Computed values

[r²SCAN] Σ41 (540)[001] symmetric tilt grain boundary in diamond-cubic Si (remark: not checked against measurements; may depend on the cell's size): interfacial work of separation = 2.75 J m⁻²
[RPBE//r2SCAN+rVV10] Cl-covered Ge(100) at 4.7 Cl atoms/nm², starting from the clean p(2×2) buckled-dimer surface, removal of one surface atom as GeCl4(g), A = 1.28 nm² per surface cell (remark: not checked against measurements; an upper bound): lowest-energy removal cost among the sites examined, any ligands taken off the surface = 3.19 eV
[DD-RSH-CAM] beta-SiC, Cr replacing C (CrC) (remark: this method missed its lab check on levels): spectral width of the emission at T = 300 K (e⁻ capture, initial q = +2) = 0.41 eV
[r2SCAN+rVV10//rev-vdW-DF2] C₂H₆ adsorbed on the Al/Sc-terminated Al₃Sc(111) surface (remark: the same calculation in rev-vdW-DF2 missed its lab check on binding energies): adsorption free energy in the harmonic approximation at 200 °C and 10 Pa = 0.68 eV, adsorption free energy in the harmonic approximation at 300 °C and 10 Pa = 0.88 eV, adsorption free energy in the harmonic approximation at 400 °C and 10 Pa = 1.07 eV
[r2SCAN + one-dimensional multiphonon theory with HSE06 coupling] low quartz (SiO₂), oxygen–silicon divacancy (VO–VSi), net spin moment: 0 μB for charge 0, 1 μB for charge -1, metastable defect configuration for charge -1 (remark: a lower electronic state was found; the carrier changes its orbital on the way; one vibration describes it poorly; from an extrapolated curve; other routes probably dominate; such values missed their lab check badly, and real capture can be far faster): direct nonradiative multiphonon electron capture cross section at T = 300 K, initial charge state 0 = 1.1e-17 cm²
[detailed balance with unit sticking on rev-vdW-DF2] MoO2Cl2 adsorbed on Si-terminated hexagonal MoSi2(10-11) (remark: this method missed its lab check on binding energies): log10(k_des/s⁻¹) at 200 °C = -16.2, log10(k_des/s⁻¹) at 300 °C = -10.2, log10(k_des/s⁻¹) at 400 °C = -6.1
[harmonic transition-state theory on rev-vdW-DF2] step cyclo[C(CH)CHCHCHCH]_ads → CHCHCHCHCCH_ads on the PtSi(011) slab terminated by Si (bulk cell axes b < a < c) (remark: this method missed its lab check on barriers): lg(k_fwd/s⁻¹) at 200 °C = -3.8, lg(k_fwd/s⁻¹) at 300 °C = -0.7, lg(k_fwd/s⁻¹) at 400 °C = 1.5, log10(k_rev/s⁻¹) at 300 °C = 2.4
[r2SCAN-D4//ωB97X-D3(BJ)] gas-phase dissociative electron attachment e⁻ + SiMe2Et → SiMeEt⁻ + CH3 (remark: not checked against measurements): thermodynamic threshold (T = 0 K) = 2.07 eV
[PBEsol + Kubo-Greenwood] amorphous phase of Co₆₅Al₃₅, melt-quenched, begun with parallel moments, atoms at rest, two spin channels in parallel (remark: this method missed its lab check on glasses; spin mixing could raise it; one sample is partly crystalline; a learned potential made the glass): residual dc resistivity = 109 μΩ·cm
[transition-state theory on optB88-vdW//r2SCAN+rVV10] clean (111) surface of copper, reaction HfCpCl3 → HfCl3* + C5H5* (HfCpCl3 = trichloro(cyclopentadienyl)hafnium) at a full inhibitor layer of aniline (bound by aniline → C6H6N* + ½ H2; 5.4 per nm²), less one molecule per cell,, lateral cell area 1.48 nm², under 10 Pa of gas (remark: not checked against measurements; the product can fall back, so it assumes a further step that takes 1 s; the top may be a constrained point on the way into the layer; with estimated vibrations): log10(r_net / s⁻¹) per site at 150 °C, competing reactions neglected = -33.3, log10(r_net / s⁻¹) per site at 250 °C, competing reactions neglected = -29.5, log10(r_net / s⁻¹) per site at 350 °C, competing reactions neglected = -27.0
[a mean-field microkinetic model on rev-vdW-DF2 (worse than guessing on published processes)] thermal ALD of RuSi on Ru/Si-terminated CsCl-type RuSi(110) from Ru(EtCp)2, then SiCl4, then H2, doses: 10 Pa for 2 s then 100 Pa for 10 s then 100 Pa for 10 s, with 5 s purges (remark: this model missed its lab check; growth from the precursor alone may be false; the model has no sink for the precursor's carbon, so any that stays limits growth; some by-products' volatility is assumed; no growth of RuSi; that may be false, as this functional puts deposition too far uphill; not yet steady): net Ru growth per cycle at 100 °C = 0.00 atoms/nm², net Si growth per cycle at 100 °C = 0.00 atoms/nm²
[r2SCAN with semicore states] InGaZnO₄ in a low-density amorphous state at 5.24 g/cm³, Ga atom (bonded to 4 O at 1.83 to 1.89 Å) (the higher in coupling of 2 such), defect-free, melt-quenched sample 4 (remark: such values missed their lab check; a learned potential made the glass): ⁷¹Ga quadrupolar coupling constant C_Q = 16.6 MHz
[harmonic transition-state theory on r2SCAN+rVV10//rev-vdW-DF2] NHN(ads) → NH(ads) + N(ads) on the Ru(101̄1) surface (remark: the same calculation in rev-vdW-DF2 missed its lab check on barriers): lg(k_fwd/s⁻¹) at 200 °C = 8.0, lg(k_fwd/s⁻¹) at 300 °C = 8.9, lg(k_fwd/s⁻¹) at 400 °C = 9.6, log10 of the reverse reaction rate per site in s⁻¹ at unit coverages and 300 °C = -8.0
[r2SCAN with spin–orbit coupling] YNi2Si2 (I4/mmm) (remark: not checked against measurements): resistivity–mean free path product for transport along a, constant-λ approximation = 11.7 ×10⁻¹⁶ Ω m², product of bulk resistivity and electron mean free path for current along c, with constant mean free path = 8.50 ×10⁻¹⁶ Ω m², direction-averaged ρ₀λ product (constant mean free path approximation) = 10.4 ×10⁻¹⁶ Ω m²
[r2SCAN+rVV10] AlN glass, one Kr atom, at the TS, bottleneck of one cell, d(center–nearest atom) = 0.85 Å in the unperturbed host, guest–host d_min = 2.60 Å for Kr···N (remark: a learned potential made the glass; bonds of the glass change; the gas only turns or shifts at the saddle; a lower path may be missing): atoms-in-molecules (AIM) charge on krypton = -0.17 e, maximum atomic displacement of the glass = 1.82 Å, strain energy of the glass network = 4.99 eV, residual strain energy E_strain after removing the gas = 0.36 eV
[PBEsol] wurtzite Al₀.₇₅Sc₀.₂₅N doped with Ti (12.5% of cation sites), charge-compensated by cation vacancies (4.17% of cation sites), zero external stress, random alloy modelled by one Al₂₈Sc₁₂Ti₆N₄₈ SQS, no domain walls (remark: not checked against measurements): e31 = -0.78 C m⁻², e15 = -0.14 C m⁻², effective e31 of a clamped film = -5.39 C m⁻²
[RPBE] Ta (Im-3m), in uniaxial strain normal to (100), lateral lattice held: true stress at 1.2% elongation = 2.87 GPa, true stress at 3% elongation = 6.85 GPa, true stress at 6% elongation = 12.6 GPa, true stress at 9% elongation = 17.1 GPa, true stress at 12% elongation = 20.7 GPa, true stress at 15% elongation = 23.7 GPa
[r2SCAN ΔSCF on r2SCAN+rVV10 geometries] monoclinic HfO₂(1̄11) hydroxylated to 2.3 bridged and 2.3 terminal OH groups/nm², C atom (in C12H30HfN3; bonded to 2 H, N, C and Hf) of the adsorbed product of the step O-H* + Hf(NEt2)4 → O-Hf(NEt2)3* + HNEt2, θ = 0.76 nm⁻² (remark: not checked against measurements; the product may have lower forms): core-level C 1s binding-energy shift (relative to C bonded to 2 H, N and C in gaseous Hf(NEt2)4) = 0.09 eV, initial-state part of the C 1s shift (relative to C bonded to 2 H, N and C in gaseous Hf(NEt2)4) = 1.23 eV, final-state (screening) part of the C 1s shift (relative to C bonded to 2 H, N and C in gaseous Hf(NEt2)4) = -1.14 eV
[LAK + Boltzmann transport with a constant mean free path] cubic LiCu₂Ge (No. 225), at the r2SCAN equilibrium geometry (remark: the same calculation in r2SCAN missed its lab check): ordinary low-field Hall coefficient R_H at 295 K (negative for electrons) = 1.64 ×10⁻¹⁰ m³/C
[PBE0-D3(BJ)/SMD//B3LYP-D4 with no outer waters and a literature proton hydration energy] aqueous-phase deprotonation step [MoO₂(H₃SiO₄)₂(H₂O)₂] → [MoO₂(H₃SiO₄)₂(OH)]⁻ + H₂O + H⁺, ligand, in any protonation state: silicate (remark: the same calculation in ωB97M-V/SMD missed its lab check; the method's mean absolute error on like measurements is 4.1 log units): ionisation constant pKa at 25 °C = 3.4
[rev-vdW-DF2] individual Mg adatom on monolayer graphene (remark: the same calculation in r2SCAN+rVV10 missed its lab check on metal adatoms): E_b of the adatom relative to the free atom (negative = bound) = -0.154 eV
[r2SCAN-D4//ωB97X-D3(BJ)] gas-phase dissociative electron attachment e⁻ + MoCl(NCMe) → Mo(NCMe)⁻ + Cl, NCMe: acetonitrile (remark: not checked against measurements; a ground state's spin is unsure): thermodynamic threshold (T = 0 K) = 3.85 eV
[rev-vdW-DF2] the reaction SiH4* + Cl* → SiH3* + HCl* on Si-terminated Mo3Si(110) (remark: this method missed its lab check): activation barrier from reactants adsorbed at infinite separation = 1.37 eV
[LDA] (Nd, H) co-doped anatase TiO₂ (1 Nd_Ti + 1 H_i in 8 f.u.), most stable configuration found, fully relaxed cell (remark: the same calculation in r2SCAN+rVV10 missed its lab check; the rutile cell is partly reconstructed; these methods wrongly put other TiO2 phases below rutile): ΔE vs. rutile = -57.4 meV per formula unit